With DD-r2SCANH, we obtain for the point defect Cu_Zn (site 1 of 2) in orthorhombic HgZn3S4 (mercury zinc sulfide) (space group Pmn21) (on 1 of 12 sublattice sites) a theoretical widest DOS gap near the Fermi level E_F of 1.381 eV, a theoretical occupied-unoccupied gap of 1.065 eV, a M_tot per cell of 1 Bohr magnetons and a maximum local spin moment of 0.504 Bohr magnetons.

With LDA, we obtain for the neutral point defect Se_Te (site 4 of 6) in monoclinic Mo3WSe2Te6 (space group Cm) (24-atom supercell) a theoretical widest DOS gap near the Fermi level E_F of 0.486 eV and a theoretical occupied-unoccupied gap of 0.486 eV.